DFT results

We ran rev-vdW-DF2//r2SCAN+rVV10 on acetic acid adsorbed on bare bixbyite In2O3(111) (coverage 0.56 per nm², intact) (remark: at best metastable, as a reacted form is lower in r2SCAN+rVV10) and found that its adsorption energy (negative if bound) is -0.78 eV.

We ran r2SCAN+rVV10 on a surface Cu atom (bonded to 9 Cu, and to N of the adsorbate; 0.2 Å above the adsorbate-free surface's top heavy atom) beside intact adsorbed NMe3 on bare Cu(111) slab (coverage 1.14 per nm²) and found that its Cu-Cu bond length (min) is 2.55 Å, its Cu-Cu bond length (max) is 2.63 Å and its surface–adsorbate Cu–N bond length is 2.19 Å.

When an In atom (bonded to 6 O; 3.00 Å from the defect) at interstitial H (charge -1; as a hydroxyl; nearest metals Ga at 2.5 Å, In at 2.7 Å, In at 3.0 Å, In at 3.0 Å and In at 3.3 Å) in amorphous In-Ga-Zn oxide (In:Ga:Zn = 3:1:1) is calculated with r2SCAN meta-GGA (remark: not checked against measurements; a learned potential made the glass; it may ionize in a larger cell; metals trap two of the electrons, and in HSE06 such forms are almost never as stable as charge +1; includes a lasting rearrangement of the glass; without the cell's charged background, about 0.2 eV higher per unit of positive charge; with the core hole its sign may differ), the ΔE_B(In 1s, initial state) with respect to the pristine-film In average is -0.07 eV and the initial-state indium 1s core-electron binding energy minus that of the same atom without the defect is -0.26 eV.

We ran HSE06-D3(BJ)//r2SCAN+rVV10 on the reaction HfCp(NMe2)3 → Hf(C5H5)(NMe2)2* + NMe2* (HfCp(NMe2)3 = (cyclopentadienyl)tris(dimethylamido)hafnium) on amorphous Ta2O5 with 4.7 OH per nm² (1.27 nm² cell) (remark: r2SCAN+rVV10 missed its lab check on barriers; one patch of a glass that a learned potential made; the slab has a lower form) and found that its barrier height measured from the adsorbed state is 0.29 eV and its transition-state energy referenced to the reactants at infinite separation is -1.82 eV.

When a gold-for-gallium substitution in monoclinic Ga2O3 (on the 4i site with 6 O neighbours at a mean 2.00 Å, with the pure elements as reservoirs) is calculated with HSE06 hybrid DFT (remark: not checked against measurements), the defect formation energy E^f for a mid-gap Fermi level is 6.86 eV, the lowest-formation-energy charge state at midgap is 0.00 e, the defect formation energy ΔH_D,q (q = +2, E_F = E_V) is 3.46 eV, the defect formation energy ΔH_D,q (q = +1, E_F = E_V) is 4.84 eV, the defect formation energy ΔH_D,q (q = 0, E_F = E_V) is 6.86 eV and the defect formation energy ΔH_D,q (q = -1, E_F = E_V) is 10.11 eV.

We ran LAK on r2SCAN geometries on a Ga atom (bonded to 4 O; 3.33 Å from the defect) at an O vacancy holding two H (charge 0; as two H on metals; the missing O was bonded to 1 Ga and 3 Zn; nearest metals Zn at 1.7 Å, Zn at 1.9 Å, Zn at 2.5 Å, Ga at 3.1 Å and In at 3.4 Å) in amorphous InGaZnO4 (remark: such values missed their lab check; a learned potential made the glass; the sign means little, as η is near 1) and found that its NQCC C_Q for Ga-71 is -8.6 MHz.

When the reaction MoCl4* + H2 → MoHCl3* + HCl on hydroxylated monoclinic ZrO2(-111), with 4.5 bridging OH per nm², carrying the product of MoCl5 → MoCl4* + Cl* (1.33 nm² cell) is calculated with ωB97M-V//r2SCAN+rVV10 (remark: not checked against measurements; an unconfirmed saddle; the precursor's own reaction is doubtful; the reference surface relaxed to a lower form), the barrier height measured from the adsorbed state is 1.82 eV and the transition-state energy referenced to the reactants at infinite separation is 1.68 eV.

When the formation of [Cu(C2H3O2)2]⁻ from [Cu(C2H3O2)(H2O)] and C2H3O2⁻ in aqueous solution with release of H2O (ligand, in any protonation state: acetate) is calculated with PBE0-D3(BJ)/SMD//B3LYP-D4 with 12 explicit outer waters (remark: the same calculation in ωB97M-V/SMD missed its lab check; the method's mean absolute error on like measurements is 2.2 log units), the decadic logarithm of the complexation constant at 25 °C is 1.2.

We ran DD-r2SCAN on a complex of a native nitrogen interstitial and a germanium-for-aluminum substitution in wurtzite AlN (in its lowest form at each charge) (remark: not checked against measurements) and found that its V_rel (q = 0) is 10.3 Å^3, its strain derivative of the formation energy in charge state 0 under tensile biaxial strain in the (001) plane is -261 meV/%, its strain sensitivity of the defect formation energy under [100] uniaxial tensile stress, signed minimum over orientations (q = 0) is -137 meV/% and its dE_f/dε for uniaxial stress ∥ [100] (ε > 0 in tension, q = 0, max. over orientations) is -5 meV/%.

We ran transition-state theory on optB88-vdW//r2SCAN+rVV10 on the reaction [C2H3O2]* + Hf(OtBu)4 → OtBu* + [C2H3O2]Hf(OtBu)3 (Hf(OtBu)4 = tetrakis(tert-butoxo)hafnium) at a full inhibitor layer of acetic acid (bound by AcOH + NH2* → C2H3O2* + NH3; 4.3 per nm²) on amorphous Si3N4 with 4.3×10¹⁴ cm⁻² NH2 and 4.3×10¹⁴ cm⁻² NH (1.16 nm² cell, gas at 10 Pa) (remark: not checked against measurements; a higher saddle may lie on the way; crowded by its periodic images; from a constrained structure, not a true saddle; its edge-sharing tetrahedra may be unusually reactive; one patch of a glass that a learned potential made; the slab has a lower form; with estimated vibrations) and found that its log10(r_net / s⁻¹) per site at 150 °C, competing reactions neglected is -24.5, its log10(r_net / s⁻¹) per site at 250 °C, competing reactions neglected is -21.1 and its log10(r_net / s⁻¹) per site at 350 °C, competing reactions neglected is -18.9.

We ran rev-vdW-DF2 on an adlayer of MoCp on Si-terminated hexagonal MoSi2(10-11) (1.78 nm² cell) (remark: not checked against measurements; the surface itself rearranges) and found that its average formation energy per adsorbate with respect to solid Mo, CH4 gas and H2 gas, 3.4 adsorbates/nm² is 4.45 eV and its average formation energy per adsorbate with respect to solid Mo, CH4 gas and H2 gas, 4.5 adsorbates/nm² is 5.14 eV.

When the reaction Hf(NMe2)4 → Hf(NMe2)3* + NMe2* (Hf(NMe2)4 = tetrakis(dimethylamido)hafnium) at a full inhibitor layer of trimethoxy(propyl)silane (bound by Si(nPr)(OMe)3 → SiC6H15O3* + ½ H2; 1.8 per nm²) on bare Pt(111) (1.67 nm² cell) is calculated with optB88-vdW//r2SCAN+rVV10 (remark: not checked against measurements; an unconfirmed saddle), the transition-state energy referenced to the reactants at infinite separation is -0.06 eV, the barrier height measured from the adsorbed state is 0.95 eV and the ΔE‡ shift of the TS level by the inhibitor (inhibited − uninhibited, best site on each) is 2.61 eV.